According to GGA-PBEsol, Ge2 Mg1 O7 Zn4 [R3m] has a formation energy from the elements of -1.37 eV/atom.
At the r2SCAN+rVV10 level, Al2 Au2 S1 Se3 [P1] (remark: doubtful: it includes the strain energy of another functional's geometry) shows a formation energy from the elements of -0.66 eV/atom.
According to rMS-RPBEl, Cl6 K1 Na1 Te1 [P312] has a formation energy from the elements of -1.17 eV/atom.
According to r²SCAN, Al5 Mg1 Pt1 [P4/mmm] has a formation energy from the elements of -0.38 eV/atom.
At the r²SCAN level, Al3NPAs [P3m1] shows a formation energy from the elements of -0.62 eV/atom.
According to r²SCAN, Ga1 K1 Te2 [I4/mcm] has a formation energy from the elements of -0.85 eV/atom.
At the HSE level, Ni1 P1 Zn1 [F-43m] (remark: doubtful: it includes the strain energy of another functional's geometry) shows a formation energy from the elements of -0.18 eV/atom.
At the r2SCAN+rVV10 level, La2AsSb [P4/mmm] shows a formation energy from the elements of -1.63 eV/atom.
At the r²SCAN level, Cu5Al3 [Cmmm] shows a formation energy from the elements of -0.21 eV/atom.
According to rVV10, Br1 Hf2 I3 Se4 [P1] has a formation energy from the elements of -1.04 eV/atom.
According to r2SCAN-L, TaMoAsP [Imm2] has a formation energy from the elements of -0.57 eV/atom.
According to HSE, H1 In1 Si1 Sr1 [P3m1] has a formation energy from the elements of -0.34 eV/atom.
According to SCAN, Mg5TiAl2 [C222] (remark: doubtful: it includes the strain energy of another functional's geometry) has a formation energy from the elements of 0.00 eV/atom.
According to GGA-PBEsol, Ge1 Mo2 Si1 [Pmmm] has a formation energy from the elements of 0.03 eV/atom.
At the HSE level, Cd4 Hg1 Se6 Zn1 [Cm] shows a formation energy from the elements of -0.70 eV/atom.
According to optB88-vdW, Au1 Cs1 K1 P1 [P21/m] has a formation energy from the elements of -0.57 eV/atom.
At the RPA@r2SCAN level, Pt1 Si2 V2 [Immm] shows a formation energy from the elements of -0.47 eV/atom.
At the DFT-LDA level, Hg2 S2 Te3 Zn3 [Imm2] shows a formation energy from the elements of -0.34 eV/atom.
At the DFT-LDA level, Br6 Pd1 Sr1 [R-3m] (remark: doubtful: it includes the strain energy of another functional's geometry) shows a formation energy from the elements of -1.20 eV/atom.
At the r²SCAN level, Al2 Ru1 Y1 [Cmcm] shows a formation energy from the elements of -0.63 eV/atom.
At the PBEsol+D3(BJ) level, As1 Ga1 P1 Sb1 [R3m] (remark: doubtful: it includes the strain energy of another functional's geometry) shows a formation energy from the elements of 0.17 eV/atom.
At the r2SCAN+SOC level, Ag1 Li3 Pd4 Zr4 [Imm2] (remark: doubtful: it includes the strain energy of another functional's geometry) shows a formation energy from the elements of -0.36 eV/atom.
According to HSE, Ag1 Ba1 Ga1 Mg2 [I4mm] has a formation energy from the elements of -0.27 eV/atom.
At the rSCAN level, As2 Mo1 Ta1 [Imm2] shows a formation energy from the elements of -0.45 eV/atom.
At the optB88-vdW level, Cu1 Pt2 W1 [Pmmm] shows a formation energy from the elements of -0.19 eV/atom.
According to HSE, Mo1 Nb5 Sn2 [P-4m2] (remark: doubtful: it includes the strain energy of another functional's geometry) has a formation energy from the elements of -0.25 eV/atom.
At the PET-OMat-S (machine-learned potential) level, Mo2 P4 Ta1 W1 [Fmm2] shows a formation energy from the elements of -0.66 eV/atom.
At the GGA-PBEsol level, Ti6PdCu [Pm-3] shows a formation energy from the elements of -0.23 eV/atom.
According to r2SCAN+D3(BJ), Ga2 In2 S1 Se2 Te1 [Pm] has a formation energy from the elements of -0.60 eV/atom.
According to optB88-vdW, O4 Pb3 Sr1 [Cmmm] has a formation energy from the elements of -1.80 eV/atom.
According to r2SCAN+SOC, C4 Hf1 Nb1 W2 [Cmmm] has a formation energy from the elements of -0.34 eV/atom.
At the SevenNet-l3i5 (machine-learned potential) level, scandium(III) sulfide [Pnma] shows a formation energy from the elements of -1.81 eV/atom. In the lab, Sc2S3 (Fddd) shows a formation enthalpy of -1171.5 kJ/mol (298 K).